Simulation summary

According to rev-vdW-DF2, a 2D form of SnCuO2 (P4mm, no. 99) (2-layer) has a mean distance to the closest neighbouring atom of 2.021 Å, a thickness between the outermost atoms of 6.045 Å and an average spacing between neighboring layers of 4.477 Å.
According to DFT (PBE), the (110) surface of C (Fd-3m) (3.8 Å film, hydrogen-capped) has an ionization energy of 3.9 eV.
At the PET-OMat-S (machine-learned potential) level, a (110) slab of Co3La2 (Cmce, no. 64) (8.5 Å thin film) shows a surface formation energy of 0.9 J/m^2.
According to DFT (PBEsol), B1 gallium nitride (remark: doubtful) has a total (electronic + ionic) dielectric constant of 57. Experiment gives GaN (hexagonal, P63mc) a static permittivity of 9 (298 K).